Calculated properties

r2SCAN+rVV10 predicts that the etch step *InF + F2(g) → *InF-F + F (on 1 As), where F is shared with In (F2 splitting its F-F bond; once the site has reacted with 1 F2) on pristine InAs(110) surface (in-plane supercell area: 1.57 nm2) (remark: not checked against measurements; a barrierless path may exist; a higher saddle may lie on the way; a lower path may exist; the saddle covers only a later part of the step) has an activation barrier relative to the initial state of 0.21 eV and a transition-state energy vs. reactants at infinite separation of -5.53 eV.
HSE06 on r2SCAN geometries gives an O atom (neighbours In at 2.12 Å (which has 5 O), In at 2.21 Å (5 O), In at 2.21 Å (6 O), In at 2.23 Å (6 O); 2.67 Å from the defect) at an O vacancy (charge 0; the missing O was bonded to 4 In; nearest metals In at 1.8 Å, In at 2.0 Å, In at 2.4 Å, In at 2.6 Å and In at 3.3 Å) in amorphous ternary oxide containing indium and gallium in a mole ratio of 3 to 1 (remark: such values missed their lab check; a learned potential made the glass; it may ionize in a larger cell; the sign means little, as η is near 1) a ¹⁷O quadrupolar coupling constant C_Q of -1.37 MHz and an EFG asymmetry parameter η of 0.93.
HISS predicts that near-interface Sn_Ga plus F in an a-HfO₂/a-InGaZnO₄ stack (1.1 angstroms inside the InGaZnO₄ (amorphous) from interface 1) (remark: one site in one model; shallow levels aren't counted; the passivant doesn't stay bonded at the defect; includes a wider rearrangement of the stack) has a stable charge state at the a-InGaZnO₄ VBM of 2 e and a stable defect charge for the Fermi level at the bottom of the conduction band of amorphous InGaZnO₄ of 0.00 e.
rev-vdW-DF2 predicts that Ni/Si-terminated NiSi(111) precovered with 1.9 (EtCp) per nm², with SiH₃Cl adsorbed (periodic surface cell of 1.54 square nanometres) (remark: this method missed its lab check on clean surfaces; an adsorbed state may be short-lived) has a binding energy to the surface (negative if bound) of -0.57 eV.
r²SCAN predicts that near-interface oxygen vacancy in a-La₂O₃/a-SiO₂ (6.1 Å into the amorphous La2O3 from interface 1, total charge +2, reaction: H in the O vacancy + H on a nearby anion → the vacancy + H2) (remark: one path at one site in one model; the end is hardly a minimum; not checked against measurements) has an Ea,rev of 0.01 eV and a reaction energy, ΔE of 1.08 eV.
r2SCAN + harmonic transition-state theory gives a threefold-coordinated Si with two O and one Si neighbours and an unpaired dangling bond, near the SiO₂/Si(111) interface (1.4 Å into the amorphous SiO2 from interface 1, total charge 0, reaction: Si-H + H′2 → Si-H′ + HH′) (remark: one path at one site in one model; only H's modes are counted; no tunnelling; the same calculation in HSE06 missed its lab check) a ratio of forward rate constants for H and D, kf(H)/kf(D), at 125 °C of 2.2, a ratio of forward rate constants for H and D, kf(H)/kf(D), at 400 °C of 1.9, a deuterium kinetic isotope effect (kH/kD) for the backward reaction at 125 °C of 2.2 and a deuterium kinetic isotope effect (kH/kD) for the backward reaction at 400 °C of 1.9.
LAK on r2SCAN geometries predicts that an O atom (bonded to 2 In and 2 Zn; 3.18 Å from the defect) at an O vacancy with one H 2.5 Å away (charge -1; as H on metal; the missing O was bonded to 4 In; the metals nearest to the vacant site are In at 1.6 Å, In at 1.9 Å, In at 2.4 Å, In at 2.6 Å and Zn at 3.6 Å) in amorphous ternary oxide containing indium and zinc in a mole ratio of 2 to 1 (remark: such values missed their lab check; a learned potential made the glass; it may ionize in a larger cell; metals trap two of the electrons, and in HSE06 such forms are almost never as stable as charge +1) has a ¹⁷O quadrupolar coupling constant C_Q of 1.06 MHz.
CCSD(T)//ωB97X-D3(BJ) predicts that the gas-phase dissociation Mo(EtCp)H2 → Mo(EtCp)H + H (remark: not checked against measurements; a ground state's spin is unsure) has a bond dissociation energy at 0 K of 2.76 eV.
HSE06-D3(BJ)//r2SCAN+rVV10 with a CCSD(T) cluster correction predicts that the etch step (*Si)2GeCl2 + HCl(g) → (*Si)GeCl3 + *SiH (HCl breaking the Ge-Si back bond; once the site has reacted with 1 HCl) on (2×1)-reconstructed Si₀.₅Ge₀.₅(100) surface with each dimer atom terminated by one chlorine atom (site: Ge, initial bonds: Cl 2.17 Å, Cl 2.19 Å, Si 2.41 Å, Si 2.43 Å, bond broken: 2.43 Å, cell area: 1.22 nm²) (remark: not checked against measurements; includes the strain of a crowded layer; one random arrangement of the alloy) has an adsorption energy of the pre-reaction complex (negative if exothermic) of -0.18 eV and an energy of the product state with respect to the non-interacting reactants of -0.29 eV.
r²SCAN gives an O atom (bonded to 4 Zn; 3.44 Å from the defect) at an O vacancy (charge +2; the missing O was bonded to 1 In and 3 Zn; nearest metals Zn at 2.0 Å, Zn at 2.2 Å, Zn at 2.5 Å, In at 2.6 Å and In at 3.3 Å) in amorphous In-Zn oxide (In:Zn = 1:5) (remark: not checked against measurements; a learned potential made the glass; without the cell's charged background, about 0.2 eV higher per unit of positive charge; with the core hole its sign may differ) an initial-state O 1s core-level binding energy shift relative to the O average in the defect-free film of 0.88 eV and a ΔEB(O 1s, initial state) with respect to the same site in the defect-free cell of 0.70 eV.
r2SCAN+rVV10 gives thulium-doped Hf₀.₅Zr₀.₅O₂ in the polar Pca2_1 phase, Tm on 6.25% of cation sites with compensating V_O on 1.56% of O sites (fully relaxed at zero stress, one Hf₁₅Zr₁₅Tm₂O₆₃ special quasirandom structure, uniform switching path that exchanges the polar and spacer layers) (remark: not checked against measurements; the band's highest image may be no saddle) a ferroelectric switching barrier of 49.1 meV per formula unit.
DD-r2SCAN gives a nearest-neighbor Ca_{Zr}–Ta_{Zr} pair in monoclinic zirconia (lowest formation energy configuration for each q) (remark: not checked against measurements) an Ω_rel for q = -1 with EF at the valence-band maximum of 4.2 Å³, an Ω_rel for q = -1 with EF at the conduction-band minimum of 3.8 Å³, a dE_f/dε_∥ ((001) biaxial strain, tension positive, charge state -1, EF = E_VBM) of -82 meV/% and a ∂E_form/∂ε for [100] uniaxial loading with free lateral relaxation, tensile strain positive, charge -1, Fermi energy at the VBM of -59 meV/%.
r2SCAN+rVV10 with HSE06 band edges + a polaron self-interaction correction predicts that the point defect Au_{Ge} in Ge₄SeS₃ (P1̄) (ordered alloy, Wyckoff position 2i with 2 S and 1 Se neighbors at an average distance of 2.48 Å) (remark: spin-orbit coupling matters here, and is left out; less sure for a partly filled d or f shell; may be too deep; a charge may not be stable; this method missed its lab check) has a (0/-) acceptor level above the valence band of 0.36 eV and a (0/-) acceptor level below the conduction band of 1.25 eV.
PBEsol ΔSCF on r2SCAN+rVV10 geometries gives a Si atom (in a molecule with no bond to the surface; bonded to N and 3 C; one of 2 alike) of intact adsorbed SiMe3(NHSiMe3) on a-HfO₂ with OH coverage of 6.7 nm⁻² (surface coverage 0.84 nm⁻²) (remark: not checked against measurements; one small patch, and a learned potential made the glass) a Si 2p3/2 CLS vs. Si bonded to N and 3 C in gas-phase SiMe3(NHSiMe3) of -0.49 eV.
r2SCAN ΔSCF on r2SCAN+rVV10 geometries predicts that an O atom (in C5O5W; bonded to C; one of 5 alike) of the adsorbed product of the step W(CO)6 → W(CO)5* + CO* on bare Al(111) (coverage 0.91 per nm²) (remark: its lab check passed, but had no case like this; the product may have lower forms) has a binding energy of the O 1s photoemission line (zero at the Fermi level, calibrated using one measured line) of 532.71 eV.
HSE gives the point defect Fe_{Hf} in zircon-type hafnium silicate (μ_tot(q = -1) = 5 μB, μ_tot(q = -2) = 4 μB) (remark: such barriers missed their lab check, and real ones can be far lower) an electron capture barrier Eb (classical, CCD, initial charge state q = -1) of 1.55 eV and a Marcus electron-capture barrier, q = -1 of 1.45 eV.
GGA-PBEsol gives Pt segregant at the Ta-terminated Cu(111)/WC-type TaN(0001) coincidence interface (area per solute 0.66 nm², supercell with 4:3 surface cells, rotation angle 30°, in-plane strains in TaN of -0.6% and -0.6%) (remark: the same calculation in r2SCAN missed its lab check; an idealized interface, with no sites tried inside the TaN; the conductor would break within itself first) a Rice-Wang embrittlement energy per solute atom, signed negative for embrittlers and positive for cohesion enhancers, solute ending up on the TaN fracture surface of -0.34 eV.
r2SCAN on HSE06 geometries predicts that Cu on Zn's site next to Mg on Zn's site in wurtzite ZnO (P63mc) (charge +1, spin 1, about C1 symmetry) has a N↑ − N↓ summed over all Cu atoms of 0.90 electrons, a N↑ − N↓ summed over all Mg atoms of 0.00 electrons, a N↑ − N↓ summed over all O atoms of 1.00 electrons and a N↑ − N↓ summed over all Zn atoms of 0.10 electrons.
HSE gives a Si dangling bond (backed by two Si and one O) with Al in place of the Si near the interface of HfO2/SiO2 on Si(001) (0.5 Å into the silicon from its lower (001) interface with SiO₂ (interface 4)) (remark: one site in one model; a hybrid's energy for a metal is a doubtful reference; not checked against measurements) a passivation reaction energy (negative if exothermic) exchanging atoms with fcc Al and Si (Fermi level at mid-gap of Si) of -0.70 eV.
HSE gives the point defect Rh_{Ga} in β-gallium oxide (charge +1, spin 1/2, on the Ga site with 6 O at a mean 2.00 Å, about Cs symmetry, nucleus: Ga with 4 O at 1.82 to 1.88 Å, 3.36 Å from the atom with the most spin, mean of 2 alike) (remark: the isotropic part lacks core polarization) a ⁶⁹Ga A-tensor eigenvalue of least magnitude of -17.3 MHz, an intermediate-magnitude principal value of the ⁶⁹Ga hyperfine tensor of -17.9 MHz and a gallium-69 hyperfine parameter along the principal axis of strongest coupling of -18.9 MHz.
r²SCAN predicts that the point defect Cr_{Al} in Ti₂AlC (P6₃/mmc) has a partial charge on chromium from Bader analysis of -0.56 e, a Cr site moment, m(Cr) of 3.55 Bohr magnetons, an Ω_rel of 0.9 Å³, a d_min(Cr-Ti) of 2.89 Å and a d_min(Cr-Al) of 3.01 Å.
TASK on r2SCAN geometries predicts that heavily oxygen-doped AlP (F-43m, 1.5×10²¹ dopant atoms/cm³ on 6.25% of the phosphorus sites) (periodic dopant array, charge state q = 0, cell fixed to the undoped r2SCAN lattice, local symmetry 3m, no SOC) (remark: not checked against measurements) has a calculated mean height above the valence band edge of the majority-spin impurity band in the forbidden gap of 1.61 eV, a calculated onset of the in-gap majority-spin impurity band (VBM set to zero) of 1.31 eV, a calculated height of the majority-spin in-gap dopant band top above the VB edge of 1.69 eV, an occupation of the spin-up (majority) impurity band in the bandgap of 100 %, an O-projected weight of the in-gap impurity band (majority spin) of 14 % and a weight of the majority-spin in-gap impurity band on the neighbors of O of 36 %.
LC-ωPBE-D3(BJ)/SMD//B3LYP-D4 gives the Al-O bond-breaking reaction in wet etching of Al silicate by aqueous H₃PO₄ (cluster model Al(OH)₂(H₂O)-OSi(OH)₃) (3 addl. explicit H2O, 1 M etchant, alt. path (not lowest found), ligand association at the metal first) (remark: this method missed its lab check; the metal has fewer neighbors than in many solids, so may react far more easily than its film; the metal may hold too few waters; ωB97M-V's barriers on metals are below measured ones; forms with a further bridge, which can be much lower, were left out) an effective activation Gibbs energy at 25 °C (maximum rise above the lowest preceding minimum, reactants included) of 46.9 kJ/mol.
r2SCAN with HSE06 band edges predicts that the point defect Mg_{Zn} in zinc orthostannate (Zn₂SnO₄) (P4₁22) (Wyckoff site 4a, coordination number 6 with O ligands, mean distance 2.13 Å, each chemical potential equal to the energy per atom of the pure element) (remark: not checked against measurements) has a formation energy (EF = Eg/2) of -2.88 eV and a favored charge state for the Fermi level at the gap center of 0.00 e.
LAK on r2SCAN geometries gives a Ga atom (bonded to 4 O; 3.71 Å from the defect) at an O vacancy (charge 0; the missing O was bonded to 1 Ga and 2 Zn; nearest metals Ga at 1.5 Å, Zn at 1.7 Å, Zn at 2.2 Å, Zn at 3.1 Å and Zn at 3.2 Å) in a-InGaZnO (In:Ga:Zn = 1:1:4) (remark: such values missed their lab check; a learned potential made the glass) a ⁷¹Ga QCC (C_Q) of 14.7 MHz.
r²SCAN gives the point defect Cr_{Pt} in platinum dialuminide (PtAl₂) (Fm3̄m) (chemical potentials bounded by the elemental phases or spontaneous vacancy formation, competing compounds not considered) (remark: not checked against measurements) a heat of solution of bulk chromium at the Pt-rich limit of 4.16 eV and a heat of solution of bulk chromium at the Al-rich limit of 1.26 eV.
PBEsol ΔSCF on r2SCAN+rVV10 geometries gives a C atom (in a molecule with no bond to the surface; bonded to H, 2 C and Ir; C-C 1.43 to 1.52 Å, C-Ir 2.12 Å; one of 4 alike) of intact adsorbed (1,5-cyclooctadiene)(ethylcyclopentadienyl)iridium on α-cristobalite SiO2(101) with 4.9 single silanols per nm² (coverage 0.61 per nm²) (remark: not checked against measurements) a core-level C 1s binding-energy shift (relative to C bonded to H, 2 C and Ir in gaseous Ir(EtCp)(cod), a mean over 4 such atoms) of 0.12 eV.
HISS gives H interstitial near the interfaces of ZrO₂ on SiO₂ on Si(001) (0.7 Å into amorphous SiO₂ from interface 2, the first SiO₂/ZrO₂ interface, bonded to 1 O at charge +1 and to 2 Zr at charge -1) (remark: one site in one model; its depth differs with its charge; the same calculation in HSE06 missed its lab check) a +1/-1 CTL with respect to the VBM of Si of 0.72 eV.
r2SCAN on HSE06 geometries gives a nearest-neighbor Al_{Y}–Hᵢ pair in cubic yttrium oxide (charge 0, spin 1/2, on the Y site with 6 O at a mean 2.28 Å, about C1 symmetry, nucleus: O with 4 Y at 2.23 to 2.31 Å and 1 H at 2.49 Å, 2.49 Å from the atom with the most spin) (remark: this charge is never the stable one) a nuclear quadrupole coupling constant of ¹⁷O of -0.57 MHz and a Voronoi spin population of the atom of 0.035 electrons.
rev-vdW-DF2 gives CH₃CH₂I(ads) → C₂H₅(ads) + I(ads) on Ir(111) at a CO precoverage of 7.8 nm⁻² (periodic surface cell of 1.03 square nanometres) (remark: this method missed its lab check on clean surfaces' barriers; the barrier may be too high, as the path starts above the reactants' lowest state; the layer rearranges into a higher form than its reference, and a lower one may exist; further bonds break past the saddle) a transition-state energy relative to that on the clean surface, both referenced to the gas phase of 0.97 eV.
RPBE predicts that palladium at the Σ5 (210)[001] symmetric tilt grain boundary in fcc rhodium (solute concentration at the boundary of 1 atom/0.81 nm²) (remark: the same calculation in r2SCAN missed its lab check) has a segregation energy at the most stable site, relative to a substitutional site in bulk Rh (negative = favorable segregation) of -0.40 eV.
r2SCAN on HSE06 geometries predicts that S on C's site next to interstitial C in 4H-SiC (P63mc) (4H polytype, charge +1, spin 1/2, on the hexagonal site of C, about C1 symmetry, nucleus: Si with 4 C at 1.73 to 1.89 Å, 1.73 Å from the atom with the most spin) has a Voronoi spin population of the atom of 0.016 electrons.